{"compound": "AgIn2Ga", "space_group": "Cm", "method": "PET-OMAD-S (machine-learned potential)", "Voigt–Reuss–Hill shear modulus [GPa]": 10.68, "VRH Young's modulus [GPa]": 30.10, "νH": 0.409, "longitudinal acoustic velocity (polycrystalline average) [km/s]": 2.948, "speed of sound (shear waves, polycrystal) [km/s]": 1.155, "θD from the mean sound velocity [K]": 141.0}
{"compound": "La2YMoO6", "space_group": "P1", "method": "DFT (PBEsol)", "remark": "not the ground state", "total magnetic moment per atom [μ_B/atom]": 0.30}
{"compound": "ordered SnZnSe1.5Te0.5", "space_group": "Cm", "method": "r2SCAN meta-GGA", "calculated band gap Eg [eV]": 0.59}
{"compound": "NiWSe4", "space_group": "P2/c", "method": "PBEsol+DMFT", "long-time d-shell moment in the paramagnet (maximum over sites) [Bohr magnetons]": 0.129, "largest instantaneous d-shell moment m_inst [Bohr magnetons]": 0.960, "m*/m_band": 1.125}
{"compound": "VNi2Ga3", "space_group": "P4/mmm", "method": "SG4", "average volume per atom [Å³ per atom]": 12.5}
{"compound": "Ta2PtCu3", "space_group": "R-3m", "method": "EAM (force field)", "bulk modulus K [GPa]": 168}
{"compound": "CrAs2", "space_group": "C2/m", "method": "r2SCAN meta-GGA", "average volume per atom [Å³ per atom]": 15.1}
{"compound": "Ti3NbZn2", "space_group": "P4/mmm", "method": "PET-OMat-S (machine-learned potential)", "lowest zone-centre optic mode frequency (negative when imaginary) [cm-1]": 108.0}
{"compound": "GaAl2P2As", "space_group": "P3m1", "system": "ε_biax = +2.25% in the (0001) plane, all other strains zero", "method": "M06-SX", "calculated smallest direct gap [eV]": 2.232}
{"compound": "ZnGe", "space_group": "C2/m", "method": "r2SCAN meta-GGA", "remark": "doubtful: it relaxed to a cell whose proportions differ from the given one's by over 8%", "heat of formation [eV/atom]": 0.18}
{"compound": "Sc6CuAuIn4", "space_group": "I4/mmm", "system": "ε_biax = -1.5% in the (001) plane", "method": "r2SCAN meta-GGA", "remark": "without LO-TO splitting", "ω_max(Γ) [cm-1]": 253}
{"compound": "c-boron arsenide", "system": "[110] axis strained by +1.6%, remaining dimensions unchanged", "method": "r2SCAN meta-GGA", "⟨dNN⟩ [angstrom]": 2.076, "minimum first-shell distance around As [angstrom]": 2.076, "longest As bond length in the first coordination shell [angstrom]": 2.091}
{"compound": "Sr2Pt3Sn", "space_group": "R-3m", "method": "WC", "remark": "doubtful: it includes the strain energy of another functional's geometry", "heat of formation [eV/atom]": -0.87}
{"compound": "Ga2NP", "space_group": "R3m", "method": "DFT (PBEsol)", "lowest zone-centre optic mode frequency (negative when imaginary) [cm-1]": 65.10}
{"compound": "Ga4Sn3GeSe4", "space_group": "Cm", "method": "HISS", "density of states within about 0.4 eV of the Fermi energy [states/eV per atom]": 0.086}
{"compound": "CaPbHf2O6", "space_group": "Imm2", "method": "HSE06 hybrid DFT", "heat of formation [eV/atom]": -2.99}